Calculated properties

1. hydroxylated m-HfO$_2$($\bar{1}$11), OH_t = 2.3 nm⁻² and OH_br = 2.3 nm⁻² (t = terminal, br = bridging), reaction O-Co(C5H5)* + H2O → O-Co(OH)* + CpH (co-reactant's ligand exchange; following O-H* + CoCp2 → O-Co(C5H5)* + CpH; the grafted Co is bonded to two O of the surface), 1.31 nm² cell: r2SCAN+rVV10 (remark: this method missed its lab check on barriers; a spin crossing wasn't calculated; the barrier may be largely the molecule's release from another site) E$_a$ (relative to the adsorbed state) 1.11 eV, energy of the transition state above the separated reactants -0.24 eV, ΔE‡_rev (adsorbed products) 0.69 eV, E$_a$,overall incl. desorption (largest energy increase from any state to a later one) 1.93 eV
2. α-cristobalite SiO$_2$(101) with a single-silanol density of 4.9 nm⁻², reaction O-ZnMe* + NH3 → O-Zn(NH2)* + CH4 (co-reactant's ligand exchange; following O-H* + ZnMe2 → O-ZnMe* + CH4; the grafted Zn is bonded to one O of the surface), 1.63 nm² cell: RPBE//r2SCAN+rVV10 (remark: r2SCAN+rVV10 missed its lab check on barriers) forward barrier from the adsorbed state 1.14 eV, ΔE$_{TS}$ (vs. separated reactants) 0.74 eV, reverse energy barrier starting from an intermediate 1.41 eV, overall ΔE‡ including the desorption step (greatest rise from any state to any that follows it) 1.14 eV
3. (0001) surface of β-Si$_3$N$_4$ covered with NH$_2$ (6.0 nm⁻²) and NH (6.0 nm⁻²), reaction N-H* + ZnMe2 → N-ZnMe* + CH4 (first ligand exchange), 1.50 nm² cell: RPBE//r2SCAN+rVV10 (remark: r2SCAN+rVV10 missed its lab check on barriers) forward barrier from the adsorbed state 1.43 eV, ΔE$_{TS}$ (vs. separated reactants) 1.64 eV, ΔE‡_rev (adsorbed products → TS) 1.91 eV, overall ΔE‡ including the desorption step (greatest rise from any state to any that follows it) 1.64 eV
4. otherwise H-covered Ge(001)-2×1, reaction SnCl2(g) → SnCl2* (addition to dangling bonds; the Sn atom bridges the two sites) at the two atoms of one dimer (bare Ge and bare Ge), 2.56 nm² cell: rev-vdW-DF2//r2SCAN+rVV10 (remark: r2SCAN+rVV10 missed its lab check on barriers; a barrierless path may exist; a lower path may exist) E$_a$ (relative to the adsorbed state) 0.82 eV, energy of the transition state above the separated reactants -0.72 eV, activation energy for the back reaction 0.11 eV
5. otherwise H-terminated Si(001)-(2×1), reaction GeCl3* + H* → GeCl2* + HCl(g) (elimination from an adsorbed fragment; the group's Cl leaves with the other site's H) at neighbouring atoms of two dimers in one row (Ge-GeCl3 and Ge-H), 2.36 nm² cell: r2SCAN+rVV10 (remark: not checked against measurements) activation energy E$_a$ 2.19 eV
6. clean Si(001)-2×1, reaction SiH2Cl2(g) → SiHCl2* + H* (dissociative adsorption) at neighbouring atoms of two dimers in one row (bare Si and bare Si), 2.36 nm² cell: rev-vdW-DF2//r2SCAN+rVV10 (remark: r2SCAN+rVV10 missed its lab check on barriers; the path was followed in a higher electronic state) E$_a$ (relative to the adsorbed state) 0.35 eV, maximum uphill energy along the reaction pathway, from any state to any later one 0.35 eV
7. clean GaAs(111)B-2×2, reaction H2O(g) → OH* + H* (dissociative adsorption) at two atoms of one trimer (bare As and bare As), 1.66 nm² cell: ωB97M-V//r2SCAN+rVV10 (remark: r2SCAN+rVV10 missed its lab check on barriers) E$_a$ (relative to the adsorbed state) 2.85 eV, energy of the transition state above the separated reactants 2.59 eV, maximum uphill energy along the reaction pathway, from any state to any later one 2.85 eV
8. bare bixbyite-type Sc$_2$O$_3$(111), ligand transfer O* + SF4 → O-SF3* + F*, which hands F to a top Sc atom (originally bonded to 5 O), 1.67 nm² cell: rev-vdW-DF2//r2SCAN+rVV10 (remark: not checked against measurements; a barrierless path may exist; the ligand ends on another atom) activation energy E$_a$, referenced to the adsorbed state 0.05 eV, ΔE$_{TS}$ (relative to the separated reactants) -0.88 eV, energy barrier for the back reaction 0.77 eV
9. adsorbate-free AlN(10$\bar{1}$0), reaction Mg(C5H5)2(g) → MgC5H5* + C5H5* (dissociative adsorption; MgC5H5 goes to the Al atom and C5H5 to the N atom) at two top atoms that face each other across a trough (bare Al and bare N), 1.23 nm² cell: ωB97M-V//r2SCAN+rVV10 (remark: r2SCAN+rVV10 missed its lab check on barriers; a higher saddle may lie on the way; a lower path may exist; crowded by its periodic images; the saddle covers only part of the step) E$_a$ (relative to the adsorbed state) 4.10 eV, energy of the transition state above the separated reactants 0.50 eV
10. H-passivated InP(001) with a 2×2 reconstruction, reaction GaCl3(g) + H* → GaCl2* + HCl(g) (exchange with a surface group; the molecule's Cl atom bonds to the surface group's H atom, and the rest of the molecule stays on the surface) at a surface P atom, one H on each dimer, 1.39 nm² cell: RPBE//r2SCAN+rVV10 (remark: not checked against measurements; the saddle may be that of another motion) E$_a$ (relative to the adsorbed state) 1.34 eV, energy of the transition state above the separated reactants 0.56 eV, ΔE‡_rev (adsorbed products) -0.07 eV, E$_a$,overall incl. desorption (largest energy increase from any state to a later one) 1.41 eV
11. (0001) surface of rhenium carrying 3.8 O per nm² on the terrace, etch step *ReO2 + *O → ReO3(g) (the Re is an adatom, and takes O from the terrace), 1.05 nm² cell: r2SCAN+rVV10 (remark: not checked against measurements; a higher saddle may lie on the way) activation energy barrier 1.09 eV, barrier for the reverse step, starting from the adsorbed products 0.35 eV
12. pristine rutile SnO$_2$(110), etch step CCl4(g) → CCl3 (near the surface, with no covalent bond to it) + Cl (on 1 Sn), where the CCl3 is held as a cation (CCl4 breaking its C-Cl bond), 1.29 nm² cell: HSE06-D3(BJ)//r2SCAN+rVV10 (remark: not checked against measurements; sensitive to the slab's thickness) forward barrier from the adsorbed state 0.56 eV, ΔE$_{TS}$ vs. isolated reactants -0.37 eV, largest energy rise from any state to a later one on the reaction profile (overall barrier) 0.56 eV
13. otherwise clean InN(10$\bar{1}$0) surface, reaction GaCl3(g) + NH2* → NH(GaCl2)* + HCl(g) (exchange with a surface group; the two bonds swap partners) at a surface In atom, a neighbouring N bears H, 1.61 nm² cell: r2SCAN+rVV10 (remark: not checked against measurements; a lower path may exist; no saddle was found; the surface rearranged as it relaxed) E$_a$ (relative to the adsorbed state) 3.98 eV
14. (0001)-oriented 4H-SiC in which every outermost silicon atom carries one hydrogen atom, etch step (*C)3Si• + HCl(g) → (*C)3SiCl + H(g) (the dangling bond taking Cl from HCl), 0.98 nm² cell: HSE06-D3(BJ)//r2SCAN+rVV10 with a ωB97M-V cluster correction (remark: r2SCAN+rVV10 missed its lab check on barriers; on the hexagonally stacked one of this polytype's two terraces; semilocal DFT tends to lower or remove radicals' barriers) forward barrier from the adsorbed state 0.46 eV, ΔE$_{TS}$ vs. isolated reactants 0.34 eV, ΔE‡_rev (adsorbed products → TS) 0.85 eV, effective activation energy E$_a$,eff (largest rise from any state to any subsequent state, desorption included) 0.46 eV
15. hydroxylated wurtzite ZnO(10-10), with 3.0 terminal OH, 3.0 bridging OH and 3.0 H2O per nm², reaction O-H* + GaMe3 → O-GaMe2* + CH4 (first ligand exchange), 1.34 nm² cell: rev-vdW-DF2//r2SCAN+rVV10 (remark: r2SCAN+rVV10 missed its lab check on barriers) E$_a$ (relative to the adsorbed state) 0.62 eV, energy of the transition state above the separated reactants -0.13 eV, ΔE‡_rev (adsorbed products) 1.95 eV, E$_a$,overall incl. desorption (largest energy increase from any state to a later one) 0.62 eV
16. TiN(111) surface with every next-layer N site occupied by NH, reaction N-H* + SiH2Cl2 → N-SiH2Cl* + HCl (first ligand exchange), 0.93 nm² cell: RPBE//r2SCAN+rVV10 (remark: r2SCAN+rVV10 missed its lab check on barriers) E$_{act}$, greatest rise from an energy minimum to a first-order saddle point 0.92 eV, energy of the transition state above the separated reactants 1.13 eV, ΔE‡_rev, largest rise from a minimum to a saddle 0.89 eV, E$_a$,overall incl. desorption (largest energy increase from any state to a later one) 1.13 eV
17. adsorbate-free amorphous Al$_2$O$_3$, etch step (*Cl)(*O)(*OH)2AlCl2 → the surface without it + AlCl3(g) (AlCl3 leaving; once the site has reacted with 3 HCl), at the Al that starts bonded to O at 1.87, O at 1.94, O at 1.99, Cl at 2.25, Cl at 2.35 and Cl at 2.43 Å, whose 1.94 Å bond breaks, whose 1.87 Å bond breaks, whose 1.99 Å bond breaks, 1.11 nm² cell: r2SCAN+rVV10 (remark: not checked against measurements; a higher saddle may lie on the way; it's only for a move to another site; one patch of a glass that a learned potential made; the saddle covers only part of the step; the saddle may be that of another motion) energy barrier measured from an intermediate state 1.06 eV, reverse barrier height (from an intermediate state) 0.59 eV, effective activation energy E$_a$,eff (largest rise from any state to any subsequent state, desorption included) 3.15 eV
18. non-crystalline InGaZnO$_4$ bearing 6.9 surface OH groups per nm², reaction O-SiMe2(NMe2)* + H2O → O-SiMe2(OH)* + HNMe2 (co-reactant's ligand exchange; following O-H* + SiMe2(NMe2)2 → O-SiMe2(NMe2)* + HNMe2; the grafted Si is bonded to one O of the surface), 1.16 nm² cell: rev-vdW-DF2//r2SCAN+rVV10 (remark: r2SCAN+rVV10 missed its lab check on barriers; a higher saddle may lie on the way; one patch of a glass that a learned potential made) E$_a$, measured from an intermediate 0.98 eV, ΔE$_{TS}$ (vs. separated reactants) 0.20 eV, reverse energy barrier starting from an intermediate 0.18 eV
19. bare GaN(10$\bar{1}$0) facet, reaction N2H4 → NHNH2* + H* (dissociative adsorption), 0.99 nm² cell: HSE06-D3(BJ)//r2SCAN+rVV10 (remark: r2SCAN+rVV10 missed its lab check on barriers) E$_a$ (relative to the adsorbed state) 0.16 eV, energy of the transition state above the separated reactants -1.91 eV, activation energy for the back reaction 0.66 eV
20. otherwise H-terminated Ge(001)-(2×1), reaction Ge2H6(g) → GeH3* + GeH3* (dissociative adsorption; GeH3 goes to the Ge atom and GeH3 to the P atom) at the two atoms of one dimer (bare Ge and bare P), 2.56 nm² cell: HSE06-D3(BJ)//r2SCAN+rVV10 with a ωB97M-V cluster correction (remark: r2SCAN+rVV10 missed its lab check on barriers) E$_a$ (relative to the adsorbed state) 0.86 eV, energy of the transition state above the separated reactants 0.39 eV, maximum uphill energy along the reaction pathway, from any state to any later one 0.86 eV
21. GeS$_2$ (amorphous), reaction Ge-S + NH3 → Ge-NH2 + H-S of one molecule with one Ge-S bond, at one 2.42 Å bond picked for a low product, with the attacked Ge bonded to 2 S, and the leaving S to 2 Ge at an angle of 89° to the bond: r2SCAN on r2SCAN+rVV10 geometries (remark: barely checked against measurements; a learned potential made the glass; probably about 0.2 eV too low, to judge by coupled cluster on molecules; the highest of 2 saddles) transition-state energy above the molecule's lowest state beside the bond 0.94 eV
22. otherwise clean GaSb(110) surface, reaction SH* → S* + H* (decomposition of an adsorbed fragment; the group's H moves to a surface Sb atom that is three or more bonds from its site, and its S atom bonds to a surface Sb atom that is bonded to its site) at two bonded surface atoms (Ga-SH and Sb-H), 1.58 nm² cell: HSE06-D3(BJ)//r2SCAN+rVV10 (remark: r2SCAN+rVV10 missed its lab check on barriers) barrier height 1.97 eV, activation energy for the back reaction 0.11 eV
23. RuAl (110) surface, no adsorbates, etch step CH3F(g) → CH (on 2 Al and 2 Ru) + F (on 1 Al) + 2 H (each on 1 Al and 2 Ru) (CH3F breaking its C-F bond), 1.00 nm² cell: rev-vdW-DF2//r2SCAN+rVV10 (remark: not checked against measurements; its electronic state is in doubt; other bonds change too; r2SCAN+rVV10's magnetism here may be an artefact; the saddle may be that of another motion) activation energy E$_a$, referenced to the adsorbed state 0.51 eV, ΔE$_{TS}$ (relative to the separated reactants) 0.25 eV, energy barrier for the back reaction 2.77 eV, effective activation energy E$_a$,eff (largest uphill climb from any state to a later one) 0.51 eV
24. fluorinated monoclinic ZrO2(-111), with 18.0 F per nm², ligand transfer F* + HCOOH → HCOO* + HF, which hands HCOO to a top Zr atom (originally bonded to 5 F and 3 O), 1.33 nm² cell: rev-vdW-DF2//r2SCAN+rVV10 (remark: r2SCAN+rVV10 missed its lab check on barriers; the starting site has a lower form; the surface is metastable, as it has a lower form) activation energy E$_a$, referenced to the adsorbed state 0.83 eV, ΔE$_{TS}$ (relative to the separated reactants) -0.19 eV, barrier for the reverse step, starting from the adsorbed products 0.00 eV